DFT results

formula	space group	system	method	surface formation energy [J/m²]
(1 0 0)-oriented Hg5S2Se2Te surface	Imm2	6.5 Å thick	PET-OMat-S (machine-learned potential)	0.15
(0 1 0)-oriented W3Ag surface	Cmmm	6.6 Å thick	GGA-PBEsol	2.72